Relaxed structures from a DFT study of C on O's site next to La on Al's site in Al2O3 (R-3c)

They can include metastable forms, forms that only their symmetry keeps from distorting, and reference structures, such as a clean host or a free molecule. Many lattices were held, and may come from another functional. Learned potentials proposed many of the starting structures, and made any amorphous part.

A supercell with the defect (75 Al, 1 C, 1 La and 113 O atoms, charge +1, net moment 1 μB), relaxed in HSE06:
190
Lattice="4.7596 10.9917 -4.3321 7.1393 -9.6178 -4.3321 -11.8989 -1.374 -4.3321" pbc="T T T"
Al 0.003 -0.007 -11.085
Al -0.003 -2.748 -10.591
Al -2.374 1.362 -10.616
Al 2.385 1.371 -10.589
O -0.922 -4.129 -9.766
O -3.108 -2.862 -9.756
O 1.663 -2.859 -9.76
O -0.713 -1.262 -9.78
O 4.046 -1.266 -9.754
O -3.307 -0.001 -9.769
O 1.476 -0.005 -9.758
O 6.239 -0.003 -9.771
O -0.714 1.289 -9.779
O 4.036 1.258 -9.752
O -3.108 2.857 -9.766
O -0.932 4.128 -9.753
O -3.109 -5.382 -9.747
O 1.656 2.842 -9.741
O -3.126 5.379 -9.746
Al -4.8 2.757 -8.995
Al -4.75 -5.494 -8.902
Al -0.012 -5.477 -8.901
Al -2.367 -1.402 -8.868
Al 2.401 -1.383 -8.91
Al 7.134 -1.388 -8.904
Al 4.744 2.749 -8.901
Al 0.011 2.762 -8.917
Al -2.412 6.874 -8.909
Al -4.819 -0.023 -8.501
Al 0.059 -0.011 -8.475
Al -2.404 4.168 -8.455
Al -4.75 -8.239 -8.406
Al -2.37 -4.114 -8.418
Al 2.38 -4.121 -8.43
Al 4.76 -0.002 -8.424
Al 9.526 -0.007 -8.395
Al 2.366 4.095 -8.416
Al -4.759 8.254 -8.413
O -3.909 -1.37 -7.656
O -1.602 -0.065 -7.75
O -4.141 1.536 -7.747
O -3.836 -9.624 -7.589
O -6.407 -8.36 -7.593
O -1.667 -8.351 -7.572
O -4.032 -6.763 -7.572
O 0.722 -6.749 -7.572
O -6.218 -5.503 -7.59
O -1.462 -5.495 -7.572
O 3.309 -5.49 -7.573
O -4.039 -4.253 -7.6
O 0.739 -4.244 -7.589
O 5.497 -4.239 -7.572
O -1.604 -2.658 -7.625
O -6.414 -2.629 -7.587
O 3.137 -2.645 -7.601
O 7.87 -2.637 -7.588
O 0.959 -1.383 -7.604
O 5.689 -1.376 -7.595
O 10.44 -1.38 -7.586
O -6.426 -0.096 -7.591
O 3.123 -0.117 -7.588
O 7.868 -0.115 -7.595
O 0.723 1.475 -7.576
O 5.484 1.483 -7.607
O 10.253 1.487 -7.593
O 3.297 2.738 -7.581
O 8.066 2.744 -7.595
O -6.276 2.761 -7.604
O -1.47 2.795 -7.607
O -4.06 4.021 -7.604
O 0.718 3.987 -7.57
O 5.472 4.018 -7.58
O -6.418 5.61 -7.596
O -1.664 5.609 -7.577
O 3.097 5.598 -7.579
O -3.834 6.877 -7.58
O -6.406 8.13 -7.588
O -1.648 8.144 -7.583
O -4.021 9.736 -7.575
O 0.906 6.842 -7.539
Al -2.438 1.387 -7.278
Al -7.133 -6.873 -6.753
Al -4.77 -2.775 -6.789
Al 0.02 -2.754 -6.773
Al 7.13 1.373 -6.77
Al -2.391 -6.866 -6.727
Al 2.355 -6.823 -6.695
Al 4.775 -2.745 -6.74
Al 9.517 -2.744 -6.732
Al -7.172 1.373 -6.741
Al 2.388 1.36 -6.737
Al -4.771 5.513 -6.749
Al -0.019 5.461 -6.728
Al 4.751 5.499 -6.743
Al -2.38 9.618 -6.733
Al -4.773 -5.49 -6.253
Al -0.013 -5.488 -6.253
Al -7.113 -1.354 -6.263
Al 2.401 -1.402 -6.264
Al 7.145 -1.374 -6.26
Al -9.524 2.768 -6.252
Al -4.891 2.806 -6.349
Al 4.742 2.754 -6.275
Al 2.351 6.837 -6.254
Al -2.377 6.861 -6.257
Al 7.135 6.877 -6.264
Al 2.374 -9.579 -6.182
Al 4.776 -5.482 -6.216
Al -0.007 2.69 -6.218
La -2.468 -1.081 -5.715
O 6.382 0.114 -5.455
C -3.153 1.182 -5.483
O 6.383 2.637 -5.478
O 4.04 -9.742 -5.412
O 6.406 -8.152 -5.44
O 1.635 -8.116 -5.374
O -0.929 -6.868 -5.409
O 3.846 -6.858 -5.397
O -3.124 -5.655 -5.402
O 1.648 -5.61 -5.407
O 6.428 -5.616 -5.402
O -5.578 -4.026 -5.436
O -0.727 -3.999 -5.415
O 4.058 -4.016 -5.406
O -3.457 -3.017 -5.402
O 1.55 -2.814 -5.432
O -8.048 -2.725 -5.409
O 6.226 -2.748 -5.42
O -10.227 -1.488 -5.385
O -0.369 -1.484 -5.377
O 4.047 -1.497 -5.422
O -5.425 -1.417 -5.42
O -7.868 0.12 -5.407
O 1.75 0.115 -5.405
O -10.434 1.377 -5.403
O -5.743 1.429 -5.42
O 3.858 1.388 -5.414
O -3.31 2.621 -5.392
O 1.663 2.627 -5.405
O -7.893 2.653 -5.404
O -0.763 4.192 -5.408
O 4.014 4.241 -5.423
O -5.517 4.255 -5.432
O -3.304 5.468 -5.422
O 1.437 5.471 -5.405
O 6.195 5.507 -5.434
O -0.738 6.737 -5.406
O 4.013 6.767 -5.433
O 1.646 8.345 -5.43
O 6.427 8.354 -5.404
O 3.841 9.601 -5.403
O -0.813 1.335 -5.294
Al 4.766 -8.24 -4.564
Al -2.375 -4.197 -4.56
Al 2.418 -4.144 -4.572
Al -9.516 0 -4.563
Al 4.748 -0.009 -4.586
Al 2.374 4.116 -4.571
Al 4.77 8.235 -4.569
Al 0.178 0.024 -4.519
Al -4.88 0.131 -4.466
Al -2.383 4.148 -4.528
Al 2.368 -6.874 -4.073
Al -4.788 -2.806 -4.103
Al 0.082 -2.759 -4.093
Al 4.769 -2.751 -4.093
Al -7.196 1.421 -4.084
Al 2.432 1.391 -4.087
Al 0.005 5.492 -4.082
Al 4.725 5.51 -4.104
Al -2.297 1.361 -3.747
O -3.959 -1.229 -3.365
O -1.654 -2.836 -3.317
O 3.09 5.39 -3.257
O 3.11 -5.392 -3.247
O 0.934 -4.13 -3.243
O 3.13 -2.867 -3.235
O 0.786 -1.267 -3.194
O -1.439 -0.096 -3.24
O -6.233 0.039 -3.225
O 3.323 0.006 -3.241
O 0.78 1.249 -3.199
O -1.634 2.89 -3.206
O 3.102 2.872 -3.241
O 0.919 4.116 -3.242
O -4.045 1.29 -3.103
Al 2.428 -1.376 -2.386
Al 0.048 2.75 -2.372
Al -2.375 -1.427 -2.347
Al 0.046 -0.037 -1.88
